Formula; Method; Distance to the nearest C atom (at the easiest hop's saddle) [Å]; Height above the clean surface's outermost atom (at the easiest hop's saddle) [Å]; Bader charge (at the easiest hop's saddle) [e]; Magnitude of its Hirshfeld spin moment (at the easiest hop's saddle) [μB]
single Zr adatom on uncoated TaC(100); r2SCAN+rVV10; 2.10; 1.96; 0.82; 0.00